[r²SCAN on HSE06 geometries] diamond cubic Si (space group Fd-3m), Ga on Si's site next to interstitial C, charge 0, spin 1/2, about C2v symmetry, nucleus: C with 2 Si at 1.82 Å and 1 Ga at 1.92 Å, part of the defect and with the most spin: net spin on the atom (in its Voronoi cell) = 0.607 electrons